We ran PBEsol on r2SCAN+rVV10 geometries on a freestanding (-111)-oriented monoclinic ZrO2 (P21/c) thin film with a thickness of 6 cation layers (bare, doped with 1 N for O and 1 F for O per 44 Å² cell, dopants in the outermost cation layer) (remark: the same calculation in r2SCAN+rVV10 missed its lab check) and found that its segregation energy relative to the middle of the film (negative if favorable) is -0.674 eV per N.